We ran PET-OMAD-S (machine-learned potential) on Cd3Mg3S5Se (P3m1, #156) and found that its enthalpy of formation is -1.0 eV/atom.
When AlAgO2 (I-42d, #122) is calculated with HSE06 hybrid DFT (remark: doubtful: it includes the strain energy of another functional's geometry), the E − E(P63/mmc) is 40.74 meV/atom.
We ran DFT-LDA on MoTiSi4C6 (Pmm2, #25) (remark: doubtful: it includes the strain energy of another functional's geometry) and found that its enthalpy of formation is 0.0 eV/atom.
We ran PET-OMat-S+D3(BJ) (machine-learned potential) on ThK2Br6 (P-31m, #162) (-2% uniaxial deformation along [11-20]) (remark: without LO-TO splitting) and found that its highest phonon wavenumber at q = 0 (without LO–TO splitting) is 176 cm-1.
We ran MACE-MPA-0 (machine-learned potential) on Al3CuPt2Y3 (P-62m, #189) and found that its enthalpy of formation is -0.9 eV/atom.
We ran RPA@r2SCAN on CuSrBaLiO4 (Pmmm, #47) and found that its ΔH_mix relative to LiSr2CuO4 (P4/mmm) and LiBa2CuO4 (P4/mmm) is 14.76 meV/atom.
When CoFe2 (P-3m1, #164) ((0001) plane strained biaxially by -1.5%) is calculated with PET-OMat-S (machine-learned potential) (remark: without LO-TO splitting), the highest phonon wavenumber at q = 0 (without LO–TO splitting) is 289 cm-1.
We ran BEEF-vdW on InGeTe2 (R-3m, #166) (under biaxial strain of +3% in the (0001) plane, other dimensions fixed) and found that its lowest zone-center optical phonon frequency (negative if imaginary) is -53.84 cm-1.
When Lu4Ba3O9 (R32, #155) ([11-20]–[1-100] shear strain: +1.8%) is calculated with r2SCAN meta-GGA, the lowest zone-center optical phonon frequency (negative if imaginary) is 24.62 cm-1, the average high-frequency dielectric constant is 4.024 and the direction-averaged n(0) is 2.006.
When Al3Co2Ta (P4/mmm, #123) is calculated with HSE06 hybrid DFT, the density of states within about 0.4 eV of the Fermi energy is 0.292 states/eV per atom and the maximum phonon frequency at Γ (simulation cell) is 421.8 cm-1.
When Cd5MgS2Te4 (P3m1, #156) is calculated with DFT (PBEsol) (remark: without LO-TO splitting), the highest phonon wavenumber at q = 0 (without LO–TO splitting) is 358 cm-1.
When CsSiH3 (P21/m, #11) is calculated with r2SCAN meta-GGA, the ρ is 2.562 g/cm3, the nearest-neighbor distance averaged over all atoms is 1.849 angstrom, the a-axis length is 5.146 angstrom, the b-axis lattice constant is 5.833 angstrom, the c is 7.457 angstrom and the β (conventional cell) is 108.3 deg.
When ordered Mg0.6Cd0.4O (C2/m, #12) (lattice parameters set to Mg3Zn2O5 values) is calculated with HSE06 hybrid DFT, the calculated energy band gap is 3.7 eV.
We ran DFT (PBEsol) on Mo2VNb5 (C2, #5) (-1.5% uniaxial deformation along [100]) (remark: without LO-TO splitting) and found that its highest phonon wavenumber at q = 0 (without LO–TO splitting) is 251 cm-1.
When ZnMn3C (Pm-3m, #221) is calculated with DFT (PBEsol), the volume is 11 Å³ per atom.
When Sr6STeSe4 (C2/m, #12) is calculated with PET-MAD-S 1.6 (machine-learned potential), the lowest zone-center optical phonon frequency (negative if imaginary) is 80.25 cm-1.